Computed values

compound & symmetry & case & theory & remark & total magnetic moment per atom [μB/atom] \\
\hline
Co3NiTe4O4 & I4mm & - & HSE12s & doubtful: the cell isn't fully relaxed & 0.91 \\
YMn2GeSi & I4mm & - & AM05 & - & 0.71 \\
CuI$_{6}$Sr$_{2}$ & C2/m, monoclinic & - & PBEsol+SOC & - & 0.05 \\
CrSe2 & Pa-3 & on the lattice of CrS2 & r2SCAN meta-GGA & - & 0.70 \\
Co$_{3}$Ni$_{2}$PdPt$_{6}$ & P$\bar{1}$, triclinic & - & DFT-LDA & - & 0.75 \\
HgMn$_{3}$S$_{3}$Te & Pmm2, orthorhombic & constrained to the Mg$_{3}$HgS$_{3}$Te lattice & optB86b-vdW & - & 1.87 \\
CrF$_{5}$Li$_{2}$O & Cm, monoclinic & constrained to the Li$_{2}$MoOF$_{5}$ lattice & vdW-DF2 & - & 0.11 \\
KO$_{3}$Ru & P2$_{1}$/m, monoclinic & - & DFT-LDA & - & 0.00 \\
CuMnZn$_{6}$ & P4/mmm, tetragonal & +1% (001) biaxial strain & DFT (PBEsol) & doubtful: it relaxed to a cell whose proportions differ from the given one's by over 8% & 0.36 \\
AsCoLa & I4$_{1}$md, tetragonal & constrained to the LaRhAs lattice & HSE06 hybrid DFT & - & 0.33 \\
InFeB2O6 & R-3 & +2% uniaxial strain along [11-20] & PBEsol+U & not the ground state & 0.50 \\
GdIr & P6$_{3}$/mmc, hexagonal & - & r2SCAN meta-GGA & - & 3.51 \\
PdNi2Al & P4/mmm & - & v2-sregTM & - & 0.19 \\
Ba$_{2}$O$_{8}$Re$_{2}$Sr & R$\bar{3}$m, rhombohedral & - & r2SCAN meta-GGA & not the ground state & 0.31 \\
CuNi & R$\bar{3}$m, rhombohedral & - & HSE06 hybrid DFT & - & 0.43 \\
Au2CrO2 & P-3m1 & -1% biaxial strain in the (0001) plane & MS-PBEl & doubtful: the k-mesh, or the interpolation on it, may be too coarse & 0.54 \\
F$_{8}$InNi$_{2}$ & C2/m, monoclinic & constrained to the Pd$_{2}$InF$_{8}$ lattice & r2SCAN meta-GGA & - & 0.45 \\
corundum-type vanadium(III) oxide & - & -1.2% (10$\bar{1}$0) biaxial strain & HSEsol & - & 0.80 \\
FeMnSi$_{4}$ & P4/mmm, tetragonal & - & r2SCAN meta-GGA & - & 0.15 \\
vanadium monoselenide (VSe) & P6$_{3}$/mmc, hexagonal & - & WC & not the ground state & 1.30 \\
CrSn$_{2}$ & P6$_{2}$22, hexagonal & - & r2SCAN+rVV10 & not the ground state & 1.28 \\
Mn$_{3}$Pb & P4mm, tetragonal & - & HSE06 hybrid DFT & - & 0.00 \\
F$_{6}$GaInMn & P312, trigonal & +1.5% (0001) biaxial strain & PBEsol+U & - & 0.56 \\
Co$_{3}$Ta & Fmmm, orthorhombic & - & optB86b-vdW & - & 0.54 \\